Simulation summary

r2SCAN run on sodium mercury cadmium telluride Na2HgCd3Te5 (space group No. 2) finished: bulk modulus B = 13 GPa
r2SCAN run on intermetallic MnFe3Ga (space group No. 11), (11-1) surface finished: surface formation energy = 2.01 J/m^2
r2SCAN run on potassium oxide K6O (space group No. 176), (0001) surface finished: surface formation energy = 0.11 J/m^2
anisotropic Eliashberg theory in r2SCAN run on Zr6N5 (space group C2/m), spin-orbit: if heavy finished: anisotropic Eliashberg T_c (r2SCAN, with any spin-orbit correction) = 6.7 K